{"compound": "a-InGaZnO (In:Ga:Zn = 3:1:1)", "system": "O atom (bonded to 3 In and 1 Ga; 2.87 Å from the defect) at an O vacancy (charge 0; the missing O was bonded to 4 In; nearest metals In at 1.8 Å, In at 2.1 Å, In at 2.4 Å, In at 2.6 Å and In at 3.8 Å)", "method": "r²SCAN", "remark": "such values missed their lab check; a learned potential made the glass", "quadrupole coupling C_Q of ¹⁷O [MHz]": -2.82, "field-gradient asymmetry η": 0.16}
{"compound": "amorphous GaZnO_x (Ga/Zn = 2/1)", "system": "O atom (bonded to 2 Ga and 1 Zn at 1.83 to 1.91 Å), no defects, quench #8", "method": "r²SCAN with semicore states", "remark": "such values missed their lab check; a learned potential made the glass", "quadrupole coupling C_Q of ¹⁷O [MHz]": 5.42}
{"compound": "amorphous InGaO_x (In/Ga = 1/5)", "system": "O atom (bonded to 1 In and 2 Ga; 2.85 Å from the defect) (the higher in coupling of 2 such) at an O vacancy holding two H (charge +2; as one H on metal and a hydroxyl; the missing O was bonded to 3 Ga; nearest metals Ga at 1.9 Å, Ga at 1.9 Å, Ga at 3.1 Å, Ga at 3.8 Å and Ga at 3.9 Å)", "method": "r²SCAN", "remark": "such values missed their lab check; a learned potential made the glass", "quadrupole coupling C_Q of ¹⁷O [MHz]": 7.00, "field-gradient asymmetry η": 0.57}
{"compound": "amorphous InZnO_x (In/Zn = 5/1)", "system": "O atom (bonded to 3 In at 2.07 Å), no defects, quench #4", "method": "LAK on r²SCAN geometries", "remark": "such values missed their lab check; a learned potential made the glass", "quadrupole coupling C_Q of ¹⁷O [MHz]": 5.38}
{"compound": "amorphous GaZnO_x (Ga/Zn = 5/1)", "system": "O atom (bonded to 3 Ga at 1.84 to 1.91 Å), no defects, quench #8", "method": "r²SCAN with semicore states", "remark": "such values missed their lab check; a learned potential made the glass", "quadrupole coupling C_Q of ¹⁷O [MHz]": 4.25}
{"compound": "amorphous In-Ga-Zn oxide (In:Ga:Zn = 1:1:4)", "system": "O atom (bonded to 1 In, 1 Ga and 2 Zn at 1.87 to 2.14 Å) (the lower in coupling of 2 such), defect-free, quenched sample 5", "method": "LAK on r²SCAN geometries", "remark": "such values missed their lab check; a learned potential made the glass", "quadrupole coupling C_Q of ¹⁷O [MHz]": -2.49}
{"compound": "a-InGaZnO (In:Ga:Zn = 3:2:1)", "system": "O atom (bonded to 1 In and 2 Ga; 2.64 Å from the defect) at an O vacancy holding one H (charge +1; as H on metal; the missing O was bonded to 1 In, 2 Ga and 1 Zn; nearest metals Ga at 1.8 Å, In at 2.0 Å, Ga at 2.6 Å, Zn at 3.1 Å and Ga at 3.2 Å)", "method": "HSE06 on r²SCAN geometries", "remark": "such values missed their lab check; a learned potential made the glass", "quadrupole coupling C_Q of ¹⁷O [MHz]": 4.00}
{"compound": "amorphous InGaO_x (In/Ga = 2/1)", "system": "O atom (bonded to 2 In and 1 Ga; 2.91 Å from the defect) at an O vacancy holding two H (charge 0; as two H on metals; the missing O was bonded to 2 In and 2 Ga; nearest metals Ga at 2.0 Å, Ga at 2.0 Å, In at 2.6 Å, In at 2.6 Å and Ga at 3.5 Å)", "method": "LAK on r²SCAN geometries", "remark": "such values missed their lab check; a learned potential made the glass", "quadrupole coupling C_Q of ¹⁷O [MHz]": 4.88}
{"compound": "a-InGaZnO (In:Ga:Zn = 5:1:6)", "system": "O atom (bonded to 2 In and 1 Ga; 3.74 Å from the defect) at an O vacancy holding one H (charge -1; as H on metal; the missing O was bonded to 4 In; nearest metals In at 1.5 Å, In at 2.1 Å, In at 2.2 Å, In at 2.5 Å and Zn at 3.7 Å)", "method": "HSE06 on r²SCAN geometries", "remark": "such values missed their lab check; a learned potential made the glass; it may ionize in a larger cell; metals trap two of the electrons, and in HSE06 such forms are almost never as stable as charge +1", "quadrupole coupling C_Q of ¹⁷O [MHz]": 4.39}
{"compound": "amorphous GaZnO_x (Ga/Zn = 1/5)", "system": "O atom (neighbours Ga at 1.85 Å (which has 3 O), Zn at 2.00 Å (4 O), Zn at 2.02 Å (4 O), Zn at 2.30 Å (4 O); 2.56 Å from the defect) at an O vacancy holding one H (charge +1; as H on metal; the missing O was bonded to 1 Ga and 3 Zn; nearest metals Ga at 1.7 Å, Zn at 2.0 Å, Zn at 2.3 Å, Zn at 2.4 Å and Zn at 3.4 Å)", "method": "r²SCAN", "remark": "such values missed their lab check; a learned potential made the glass", "quadrupole coupling C_Q of ¹⁷O [MHz]": -3.14, "field-gradient asymmetry η": 0.60}
{"compound": "amorphous In-Ga-Zn oxide (In:Ga:Zn = 1:3:6)", "system": "O atom (bonded to 2 Ga and 1 Zn; 3.75 Å from the defect) at an O vacancy holding one H (charge +1; as H on metal; the missing O was bonded to 4 Zn; nearest metals Zn at 2.0 Å, Zn at 2.0 Å, Zn at 2.9 Å, Zn at 2.9 Å and Zn at 3.3 Å)", "method": "LAK on r²SCAN geometries", "remark": "such values missed their lab check; a learned potential made the glass", "quadrupole coupling C_Q of ¹⁷O [MHz]": 4.81}
{"compound": "a-InGaZnO (In:Ga:Zn = 1:1:2)", "system": "O atom (bonded to 2 In and 2 Zn; 3.24 Å from the defect) at an O vacancy (charge 0; the missing O was bonded to 1 In and 2 Zn; nearest metals Zn at 1.6 Å, Zn at 1.6 Å, In at 2.1 Å, Zn at 2.8 Å and In at 3.0 Å)", "method": "r²SCAN", "remark": "such values missed their lab check; a learned potential made the glass", "quadrupole coupling C_Q of ¹⁷O [MHz]": -2.17, "field-gradient asymmetry η": 0.61}
{"compound": "a-InGaZnO (In:Ga:Zn = 2:1:3)", "system": "O atom (bonded to 2 In and 2 Zn; 3.10 Å from the defect) at interstitial H (charge -1; as a hydroxyl; nearest metals Zn at 2.3 Å, Zn at 2.4 Å, Zn at 2.5 Å, Zn at 2.6 Å and In at 2.8 Å)", "method": "HSE06 on r²SCAN geometries", "remark": "such values missed their lab check; a learned potential made the glass; metals trap two of the electrons, and in HSE06 such forms are almost never as stable as charge +1; includes a lasting rearrangement of the glass", "quadrupole coupling C_Q of ¹⁷O [MHz]": 1.64}
{"compound": "amorphous In-Ga-Zn oxide (In:Ga:Zn = 1:4:1)", "system": "O atom (bonded to 1 In, 2 Ga and 1 Zn; 3.18 Å from the defect) at an O vacancy (charge 0; the missing O was bonded to 3 Ga; nearest metals Ga at 1.4 Å, Ga at 1.7 Å, Ga at 2.0 Å, Ga at 3.3 Å and Ga at 3.7 Å)", "method": "r²SCAN", "remark": "such values missed their lab check; a learned potential made the glass; includes a lasting rearrangement of the glass", "quadrupole coupling C_Q of ¹⁷O [MHz]": -2.59, "field-gradient asymmetry η": 0.86}
{"compound": "amorphous InGaO_x (In/Ga = 1/2)", "system": "O atom (bonded to 1 In and 2 Ga; 3.63 Å from the defect) at interstitial H (charge -1; as a hydroxyl; nearest metals In at 2.5 Å, In at 2.5 Å, In at 2.5 Å, Ga at 2.9 Å and Ga at 3.1 Å)", "method": "HSE06 on r²SCAN geometries", "remark": "such values missed their lab check; a learned potential made the glass; metals trap two of the electrons, and in HSE06 such forms are almost never as stable as charge +1; includes a lasting rearrangement of the glass", "quadrupole coupling C_Q of ¹⁷O [MHz]": -3.65}
{"compound": "a-InGaZnO (In:Ga:Zn = 5:1:3)", "system": "O atom (bonded to 2 In and 2 Zn; 2.59 Å from the defect) at interstitial H (charge -1; as H on metal; nearest metals In at 1.8 Å, In at 1.9 Å, Zn at 2.7 Å, Zn at 3.4 Å and In at 3.4 Å)", "method": "r²SCAN", "remark": "such values missed their lab check; a learned potential made the glass; usually not the lowest form at this charge; includes a lasting rearrangement of the glass", "quadrupole coupling C_Q of ¹⁷O [MHz]": -0.82, "field-gradient asymmetry η": 0.76}
{"compound": "amorphous InZnO_x (In/Zn = 1/2)", "system": "O atom (bonded to 1 In and 3 Zn; 2.66 Å from the defect) at an O vacancy holding two H (charge +2; as one H on metal and a hydroxyl; the missing O was bonded to 2 In and 2 Zn; nearest metals Zn at 1.9 Å, In at 2.4 Å, Zn at 2.7 Å, In at 2.7 Å and Zn at 3.1 Å)", "method": "r²SCAN", "remark": "such values missed their lab check; a learned potential made the glass; the sign means little, as η is near 1", "quadrupole coupling C_Q of ¹⁷O [MHz]": 2.57, "field-gradient asymmetry η": 0.97}
{"compound": "amorphous GaZnO_x (Ga/Zn = 1/1)", "system": "O atom (bonded to 2 Ga and 2 Zn; 3.04 Å from the defect) at interstitial H (charge -1; as H on metal; nearest metals Ga at 1.6 Å, Zn at 2.1 Å, Ga at 2.9 Å, Zn at 3.0 Å and Zn at 3.3 Å)", "method": "r²SCAN", "remark": "such values missed their lab check; a learned potential made the glass; usually not the lowest form at this charge", "quadrupole coupling C_Q of ¹⁷O [MHz]": 2.78, "field-gradient asymmetry η": 0.33}
{"compound": "a-InGaZnO (In:Ga:Zn = 1:3:2)", "system": "O atom (bonded to 2 Ga and 1 Zn; 2.91 Å from the defect) at interstitial H (charge -1; as a hydroxyl; nearest metals Zn at 2.6 Å, Zn at 2.7 Å, Ga at 2.7 Å, In at 2.8 Å and Ga at 2.9 Å)", "method": "r²SCAN", "remark": "such values missed their lab check; a learned potential made the glass; metals trap two of the electrons, and in HSE06 such forms are almost never as stable as charge +1", "quadrupole coupling C_Q of ¹⁷O [MHz]": 5.79, "field-gradient asymmetry η": 0.69}
{"compound": "a-InGaZnO (In:Ga:Zn = 1:2:1)", "system": "O atom (bonded to 3 In and 1 Zn; 3.99 Å from the defect) at interstitial H (charge +1; as a hydroxyl; nearest metals Ga at 2.3 Å, Ga at 2.6 Å, In at 2.7 Å, Ga at 2.8 Å and In at 3.0 Å)", "method": "HSE06 on r²SCAN geometries", "remark": "such values missed their lab check; a learned potential made the glass", "quadrupole coupling C_Q of ¹⁷O [MHz]": 2.99}
{"compound": "amorphous form of Ga₂O₃", "system": "O atom (bonded to 3 Ga; 2.52 Å from the defect) at an O vacancy (charge 0; the missing O was bonded to 3 Ga; nearest metals Ga at 1.6 Å, Ga at 1.8 Å, Ga at 2.1 Å, Ga at 3.1 Å and Ga at 3.3 Å)", "method": "HSE06 on r²SCAN geometries", "remark": "such values missed their lab check; a learned potential made the glass", "quadrupole coupling C_Q of ¹⁷O [MHz]": 6.17}
{"compound": "a-InGaZnO (In:Ga:Zn = 4:1:1)", "system": "O atom (bonded to 3 In and 1 Zn; 3.14 Å from the defect) at interstitial H (charge +1; as a hydroxyl; nearest metals Ga at 2.3 Å, Ga at 2.6 Å, In at 2.7 Å, Zn at 3.2 Å and In at 3.2 Å)", "method": "LAK on r²SCAN geometries", "remark": "such values missed their lab check; a learned potential made the glass", "quadrupole coupling C_Q of ¹⁷O [MHz]": -2.94}
{"compound": "amorphous InZnO_x (In/Zn = 1/3)", "system": "O atom (bonded to 1 In and 3 Zn at 1.96 to 2.13 Å), no defects, quench #7", "method": "r²SCAN with semicore states", "remark": "such values missed their lab check; a learned potential made the glass", "quadrupole coupling C_Q of ¹⁷O [MHz]": 3.33}
{"compound": "a-InGaZnO (In:Ga:Zn = 10:1:1)", "system": "O atom (bonded to 3 In and 1 Zn; 3.02 Å from the defect) at interstitial H (charge -1; as a hydroxyl; nearest metals In at 2.7 Å, In at 2.8 Å, Zn at 2.9 Å, In at 3.2 Å and In at 3.3 Å)", "method": "LAK on r²SCAN geometries", "remark": "such values missed their lab check; a learned potential made the glass; it may ionize in a larger cell; metals trap two of the electrons, and in HSE06 such forms are almost never as stable as charge +1", "quadrupole coupling C_Q of ¹⁷O [MHz]": -1.21}